## trigonal ZnRe2O8 (zinc perrhenate) (P-3m1)
SevenNet-l3i5+D3(BJ) (machine-learned potential) results
V/N: 16.4 Å3/atom

## Au2AgAl (P4/mmm), (110) surface, 4.4 Å film
DFT (PBEsol) results
surface energy: 1.07 J/m^2

## rhombohedral V3Mo4 (R-3), Hf(Mo) defect (next to 2 Mo and 6 V), substitution level 1/16
HSE06 hybrid DFT results
density of electronic states g(E) within roughly 0.4 eV on either side of the Fermi level: 0.627 states/eV per atom

## tetragonal La2MoO6 (I41/acd), Co(Mo) defect, substitution level 1/4
r2SCAN meta-GGA results
lattice parameter a: 5.808 Å
cell length c: 31.83 Å
average nearest-neighbor distance at the 4-coordinate dopant site: 1.684 Å
atomic volume change ΔΩ/Ω0: -0.615 %

## rhombohedral MnBi2GeS6 (R3), neutral v(S) defect (2-fold site), 30-atom supercell, referenced to the pure elements
r2SCAN meta-GGA results
remark: not the ground state; doubtful: the cells may differ in a second way, such as a distortion that only some of them made, so their differences needn't come from the stated change
formation energy E_f: 0.12 eV

## orthorhombic Ti2Cu3Al (Cmmm), (100) slab, t_film = 6.2 Å
BEEF-vdW results
work function Φ: 4.37 eV

## tetragonal YFe2CoC (P4/mmm)
HSE06 hybrid DFT results
calculated bandgap energy: 0.00 eV

## SrIn2SnO6 (R3), Ba substituting for Sr, 1 in 4
r2SCAN+D3(BJ)-ATM results
calculated largest energy gap near the Fermi level: 1.904 eV
calculated HOMO-LUMO energy gap ΔEHL: 1.904 eV

## monoclinic La2RhAl4Ge2 (C2/m), neutral H(i) defect, 36 atoms/cell
r2SCAN meta-GGA results
maximum atomic displacement in the host lattice: 0.103 Å

## α-Cu3V2O8 (P-1)
DFT (PBEsol) results
density of electronic states g(E) within roughly 0.4 eV on either side of the Fermi level: 0.319 states/eV per atom
largest atomic spin magnetic moment: 0.505 Bohr magnetons

## ZnRu7Si8 (I4/mmm), close pair
r2SCAN+D3(BJ) results
density of electronic states g(E) within roughly 0.4 eV on either side of the Fermi level: 0.239 states/eV per atom

## rhombohedral Sn2PtSe6 (R-3)
r2SCAN+rVV10 results
remark: doubtful: two programs disagree under rev-vdW-DF2
calculated bandgap energy: 0.96 eV